Within r2SCAN+rVV10, CsLiGa2I8 (R-3) is found to have a heat of formation of -0.94 eV per atom.
Within r2SCAN, UPuRuPd (F-43m) is found to have a heat of formation of -0.38 eV per atom.
Within r2SCAN, HfPtGe (Pnma) is found to have a heat of formation of -0.96 eV per atom.
Within r2SCAN+rVV10, C14H26CdN2O12 (P-1) is found to have a heat of formation of -0.62 eV per atom.